* Rb4LaNp3S8 in R-3m: r2SCAN+rVV10 formation energy -2.0 eV per atom
* EuAg$_{3}$P$_{2}$S$_{8}$ in C2/c: r²SCAN theoretical band gap 0.0 eV
* ordered Mg$_{7}$Sn$_{0.5}$Si$_{0.5}$ in P$\bar{6}$m2: r²SCAN states at the Fermi level per eV per atom of its element (Sn 5s) 0.044, states at the Fermi level per eV per atom of its element (Sn 5p) 0.56, states at the Fermi level per eV per atom of its element (Si 3p) 0.62
* Tutton salt Rb$_{2}$Co(SO$_{4}$)$_{2}$·6H$_{2}$O: HSE06 sizes of the largest moments within atomic spheres (Co) 2.65 μB
* Fe$_{7}$Ni in I4/mmm: r²SCAN log moment slope with log volume 0.48, hydrostatic bulk modulus 184 GPa
* Mg$_{6}$AuGa$_{5}$ in Cmmm: r²SCAN states at the Fermi level 0.30 per eV per atom
* Mo$_{2}$NiRh$_{9}$ in P$\bar{1}$: r²SCAN plasma frequency 3.49 eV, rms Fermi velocity 2.47 ×10⁵ m/s, resistivity times mean free path 11.1 ×10⁻¹⁶ Ω m², lowest plasma frequency 2.97 eV, highest plasma frequency 3.89 eV, resistivity times mean free path along best axis 9.16 ×10⁻¹⁶ Ω m²
* Ta3Mo2Mn in Cmmm: r²SCAN resistivity times mean free path along worst axis 9.90 ×10⁻¹⁶ Ω m²
* La$_{2}$Rh$_{4}$Sn$_{3}$ in Cmce: r²SCAN electrons per atom (filled shells, Sn 5s) 1.3, band centre from the Fermi level (filled shells, Sn 5s) -8.07 eV, electrons per atom (filled shells, Sn 5p) 2.6, band centre from the Fermi level (filled shells, Sn 5p) -3.30 eV
* Zr$_{4}$GaAlC$_{2}$ in P$\bar{6}$m2: r²SCAN mean Bader basin volume (Zr) 14.3 Å³, mean Bader basin volume (Ga) 25.3 Å³, mean Bader basin volume (Al) 26.1 Å³, mean Bader basin volume (C) 14.6 Å³
* La$_{11}$Co$_{4}$Ga$_{9}$ in Cmmm: r²SCAN states at the Fermi level per eV per atom of its element (La 5d) 0.59, states at the Fermi level per eV per atom of its element (La 4f) 0.092, states at the Fermi level per eV per atom of its element (Co 3d) 0.71, states at the Fermi level per eV per atom of its element (Ga 4s) 0.017, states at the Fermi level per eV per atom of its element (Ga 4p) 0.49
* SrUHfS$_{6}$ in P$\bar{3}$1c: r2SCAN+rVV10 quadrupole coupling size (S) 2.35 MHz, highest NQR line (S) 1.24 MHz
* Ti$_{2}$V$_{4}$Al$_{3}$ in C2/m: r²SCAN (remark: metallic, and in good metals electrons carry most of the heat) bulk over shear modulus 1.78, longitudinal sound speed 6.74 km/s, transverse sound speed 3.83 km/s, mean sound speed 4.25 km/s, Debye temperature 511 K, minimum lattice thermal conductivity 1.3 W/(m K)
* Ca2Pt4Ga3Ge in P-4m2: r²SCAN plasma frequency 3.94 eV, rms Fermi velocity 5.04 ×10⁵ m/s, resistivity times mean free path 16.7 ×10⁻¹⁶ Ω m², lowest plasma frequency 2.70 eV, highest plasma frequency 4.44 eV, resistivity times mean free path along best axis 13.3 ×10⁻¹⁶ Ω m²
* Ba$_{5}$Mg$_{4}$Zn$_{4}$ in I4/m: r²SCAN absorption of a small sphere in water (400 to 700 nm) 23 μm²/μm³, absorption of a small sphere in water (700 to 1350 nm) 5.6 μm²/μm³
* Pd4Te3Br4 in P-1: r2SCAN+rVV10 elastic constant (C45) -0.1 GPa, elastic constant (C46) -1.1 GPa, elastic constant (C56) -2.5 GPa